Crystal  Space group  Case  Method  Result
orthorhombic uranium boron carbide (UBC)  Cmcm  (100) surface, 5.4 Å thick film  r2SCAN meta-GGA  mean nearest-neighbour distance 1.808 Å; slab thickness d between the centres of the outermost atoms 3.351 Å; shortest interatomic distance 1.589 Å
tetragonal Ni(dca)2 (NiC4N6)  P42/mnm  -  PBEsol+DMFT  largest local d moment surviving at long times in the paramagnet 1.777 μ_B; maximum short-time (τ = 0) d-shell moment 1.850 μ_B
orthorhombic MnPt4Co3Ni  Imm2  -  r2SCAN meta-GGA  net magnetization 1.27 μB/atom
monoclinic ScIn4AlN6  C2  -  r²SCAN0  theoretical maximum bandgap in the neighbourhood of the Fermi energy 2.968 eV; theoretical HOMO-LUMO energy gap ΔEHL 2.968 eV
tetragonal BaSrMg2Si2  P4mm  P-on-Si substitution (site 2 of 2), site fraction 1/16  GGA-PBEsol  substitution energy E_sub -1.17 eV
wolframite-type scandium orthoniobate  P2/c  Y-on-Nb substitution, site fraction 1/4  GGA-PBEsol  total magnetization of the cell 2 μ_B; maximum site-projected spin moment 0.222 μ_B
monoclinic PtPd5  C2/m  -  MACE-MPA-0 (machine-learned potential)  bulk modulus 163 GPa
tetragonal Zr4NiBi2 (101) surface  I4/mcm  6.9 Å thick film  r2SCAN meta-GGA  density of states within about 0.2 eV of the Fermi energy 0.982 states/eV per atom